GGA-PBEsol run on ordered Sr0.75Ca0.25Cl2 [I4/mmm] finished: lowest optical phonon at the zone centre (negative if imaginary) = 46.04 cm⁻¹, mean electronic relative permittivity = 3.066, long-wavelength refractive index (mean over directions) = 1.751, birefringence (extraordinary less ordinary index) = 0.000
GGA-PBEsol run on Zn2GaAl2 [P-3m1] finished: lowest optical phonon at the zone centre (negative if imaginary) = 82.87 cm⁻¹
PET-OMat-S (machine-learned potential) run on Pt3Al [Fm-3m] finished: lowest optical phonon at the zone centre (negative if imaginary) = 81.85 cm⁻¹
HSE run on ε-dititanium nitride [P42/mnm], -1% biaxial strain in the (110) plane finished: lowest optical phonon at the zone centre (negative if imaginary) = 65.87 cm⁻¹
GGA-PBEsol run on ZnTeO4 [P2/c], on the lattice of ZnWO4 finished: lowest optical phonon at the zone centre (negative if imaginary) = 125.5 cm⁻¹
r²SCAN run on In4Bi [P-3m1] finished: lowest optical phonon at the zone centre (negative if imaginary) = 15.06 cm⁻¹
PET-OMat-S (machine-learned potential) run on aluminium monoxycarbide [R-3m] finished: lowest optical phonon at the zone centre (negative if imaginary) = 143.9 cm⁻¹, mean lattice thermal conductivity at 300 K = 11.37 W/(m K), lattice thermal conductivity across the c axis at 300 K = 11.84 W/(m K), lattice thermal conductivity along the c axis at 300 K = 10.43 W/(m K), mean lattice thermal conductivity at 300 K with a single isotope of each element = 11.38 W/(m K)
r²SCAN run on ordered Ba5Mg0.5Cd0.5 [I4/mmm] finished: lowest optical phonon at the zone centre (negative if imaginary) = 22.53 cm⁻¹
PET-OMat-S (machine-learned potential) run on Ca6SnS8 [Fm-3m] finished: lowest optical phonon at the zone centre (negative if imaginary) = 94.32 cm⁻¹
GGA-PBEsol run on Ti4N2AsSb [P-6m2] finished: lowest optical phonon at the zone centre (negative if imaginary) = 96.46 cm⁻¹, resistivity from phonons at 300 K (in the basal plane) = 21.96 μΩ cm, resistivity from phonons at 300 K (along c) = 27.92 μΩ cm, electron-phonon coupling constant λ = 0.398, electrons' mean free path at 300 K = 5.777 nm
HSE run on Ba2HfSe4 [I4/mmm] finished: lowest optical phonon at the zone centre (negative if imaginary) = 24.11 cm⁻¹
HSE run on Ti3PbB [Pm-3m] finished: lowest optical phonon at the zone centre (negative if imaginary) = 138.8 cm⁻¹
HSE run on PbTi2SnO6 [R3m] (remark: doubtful: the cells may differ in a second way, such as a distortion that only some of them made, so their differences needn't come from the stated change) finished: lowest optical phonon at the zone centre (negative if imaginary) = 68.37 cm⁻¹
GGA-PBEsol run on Sc2GaN3 [I4/mmm], +2% biaxial strain in the (001) plane finished: lowest optical phonon at the zone centre (negative if imaginary) = -111.4 cm⁻¹
r²SCAN run on LiAuS [Cmcm] (remark: doubtful: it relaxed to a cell whose proportions differ from the given one's by over 8%) finished: lowest optical phonon at the zone centre (negative if imaginary) = 50.78 cm⁻¹
GGA-PBEsol run on Mo2WRu3Ni6 [C2/m], -3.6% biaxial strain in the (001) plane, other dimensions held finished: lowest optical phonon at the zone centre (negative if imaginary) = 97.82 cm⁻¹
r²SCAN run on RbTlI2 [R3m] finished: lowest optical phonon at the zone centre (negative if imaginary) = 36.27 cm⁻¹, mean electronic relative permittivity = 3.578, long-wavelength refractive index (mean over directions) = 1.891, birefringence (extraordinary less ordinary index) = -0.028
r²SCAN run on Zr3SiO8 [I-42m] finished: lowest optical phonon at the zone centre (negative if imaginary) = 131.2 cm⁻¹
DFT-LDA run on H2HgNCl [Pmma], +0.5% uniaxial strain along [010] finished: lowest optical phonon at the zone centre (negative if imaginary) = 44.91 cm⁻¹
HSE run on TaTi2W3 [P4/mmm] finished: lowest optical phonon at the zone centre (negative if imaginary) = 58.78 cm⁻¹
HSE run on LuWO4 [Cmmm] finished: lowest optical phonon at the zone centre (negative if imaginary) = 56.71 cm⁻¹
SevenNet-l3i5+D3(BJ) (machine-learned potential) run on ScPdP [F-43m] finished: lowest optical phonon at the zone centre (negative if imaginary) = 179.4 cm⁻¹
rVV10 run on ordered In0.5Ga0.5S [R3m], +1% uniaxial strain along [0001], other dimensions held finished: lowest optical phonon at the zone centre (negative if imaginary) = 20.47 cm⁻¹
r²SCAN run on Ba4MnZn3Ge4 [I-42m] finished: lowest optical phonon at the zone centre (negative if imaginary) = 63.54 cm⁻¹
r²SCAN+D3(BJ) run on InAl3P3As [P3m1], on the lattice of GaAl3P3As finished: lowest optical phonon at the zone centre (negative if imaginary) = 51.89 cm⁻¹, mean electronic relative permittivity = 7.894, long-wavelength refractive index (mean over directions) = 2.810, birefringence (extraordinary less ordinary index) = 0.084
GGA-PBEsol run on tripotassium orthovanadate [I-42m] finished: lowest optical phonon at the zone centre (negative if imaginary) = 67.37 cm⁻¹, mean electronic relative permittivity = 2.617, long-wavelength refractive index (mean over directions) = 1.618, birefringence (extraordinary less ordinary index) = 0.000
r²SCAN+D3(BJ)-ATM run on calcium dioxide [Pna21], -3% biaxial strain in the (001) plane, other dimensions held finished: lowest optical phonon at the zone centre (negative if imaginary) = 137.8 cm⁻¹, mean electronic relative permittivity = 3.299, long-wavelength refractive index (mean over directions) = 1.816; vs measured: unstrained CaO2 (tetragonal, I4/mmm): refractive index = 1.895 (at 589 nm)
GGA-PBEsol run on Li7TaO6 [R3], +1.2% uniaxial strain along [0001] finished: lowest optical phonon at the zone centre (negative if imaginary) = 182.8 cm⁻¹, mean electronic relative permittivity = 3.481, long-wavelength refractive index (mean over directions) = 1.866, birefringence (extraordinary less ordinary index) = 0.054
HSE run on NiAs-type vanadium(II) sulfide [P63/mmc] finished: lowest optical phonon at the zone centre (negative if imaginary) = 180.2 cm⁻¹
HSE run on Rb3CuI2 [Immm], +1% biaxial strain in the (001) plane finished: lowest optical phonon at the zone centre (negative if imaginary) = 36.81 cm⁻¹
AM05 run on Zn2BiS [R-3m] finished: lowest optical phonon at the zone centre (negative if imaginary) = 69.56 cm⁻¹
GGA-PBEsol run on NaGeO6I [P312] finished: lowest optical phonon at the zone centre (negative if imaginary) = 146.2 cm⁻¹